Simulation summary

Mg2O3V (space group Immm) was studied in HSE06, where its calculated smallest valence-to-conduction band separation at the same k-point equals 3.34 eV. Tl2HgSnI4 (space group C2/m) was studied in r2SCAN+rVV10, where its calculated smallest valence-to-conduction band separation at the same k-point equals 1.63 eV and its calculated energy gap including spin-orbit interaction equals 1.31 eV. Within HSE06, ZnPdGaO4 (space group C2/m) is found to have a calculated smallest valence-to-conduction band separation at the same k-point of 1.51 eV. Within r²SCAN, Ba4HfN4 (space group P-1) is found to have a calculated smallest valence-to-conduction band separation at the same k-point of 1.28 eV and a calculated energy gap including spin-orbit interaction of 1.28 eV. Au2O16S4Zn (space group Fdd2) was studied in HSE06, where its calculated smallest valence-to-conduction band separation at the same k-point equals 3.60 eV, its calculated energy gap including spin-orbit interaction equals 3.65 eV and its calculated lowest direct bandgap including spin-orbit interaction equals 3.67 eV. NH4CsCl2 (space group I41/amd) was studied in HSE06, where its calculated smallest valence-to-conduction band separation at the same k-point equals 5.83 eV and its calculated energy gap including spin-orbit interaction equals 5.77 eV. Within HSE06, C8H6ClN3O2S4 (space group P-1) is found to have a calculated smallest valence-to-conduction band separation at the same k-point of 2.15 eV and a calculated energy gap including spin-orbit interaction of 2.13 eV. Within HSE06, BaCaF10Sc2 (space group I4/mmm) is found to have a calculated smallest valence-to-conduction band separation at the same k-point of 8.59 eV and a calculated energy gap including spin-orbit interaction of 8.56 eV.